First-principles data

With r²SCAN+D3(BJ)-ATM, we obtain for v_C^0 (next to 4 Si) in Ti2Si3C5 (space group Imm2) (relative to the pure elements, supercell of 50 atoms) a formation energy of 2.91 eV.
Calculations on H_i^0 in Ba8ZnGa2 (space group P-1) (relative to the pure elements, supercell of 33 atoms) with PET-MAD-S 1.6 (machine-learned potential) yield a formation energy of -0.80 eV.
Calculations on Li_i^0 in InGa7Sb8 (space group Pmm2) (relative to the pure elements, supercell of 32 atoms) with SCAN+rVV10 (remark: doubtful: it includes the strain energy of another functional's geometry) yield a formation energy of -0.33 eV.
With PBEsol, we obtain for a neutral C interstitial in RuAl12 (space group Im-3) (26-atom cell, Al-rich) a formation energy of 1.73 eV.
With r2SCAN, we obtain for v_Ga^0 in ZrCuGa (space group Imm2) (relative to the pure elements, supercell of 24 atoms) a formation energy of 3.13 eV.
Calculations on v_Sr^0 in SrRuFeGe2 (space group I-4m2) (relative to the pure elements, supercell of 25 atoms) with r2SCAN yield a formation energy of 3.29 eV.
With r2SCAN, we obtain for v_Te^0 (site 4 of 5) in Cd6SeTe5 (space group P1) (relative to the pure elements, supercell of 24 atoms) a formation energy of 2.74 eV.
Calculations on Ga_i^0 in Ga6N4PAs (space group P3m1) (relative to the pure elements, supercell of 36 atoms) with PBEsol+D3(BJ) (remark: doubtful: it includes the strain energy of another functional's geometry) yield a formation energy of 1.18 eV.
Calculations on N_i^0 in ScInN2 (space group C2/c) (relative to the pure elements, supercell of 32 atoms) with r²SCAN+D3(BJ)-ATM yield a formation energy of 3.72 eV.
With PBEsol, we obtain for v_Pd^0 (site 1 of 4) in LaY2Pd9 (space group P4/mmm) (relative to the pure elements, supercell of 24 atoms) a formation energy of 1.33 eV.
With MACE-MPA-0 (machine-learned potential), we obtain for v_In^0 (site 2 of 3) in Au4In7Bi (space group P-43m) (relative to the pure elements, supercell of 24 atoms) a formation energy of 0.87 eV.
With SCAN, we obtain for a neutral La vacancy in LaRh2P2 (space group P4/nmm) (40-atom cell, from the pure elements) (remark: doubtful: it includes the strain energy of another functional's geometry) a formation energy of 5.21 eV.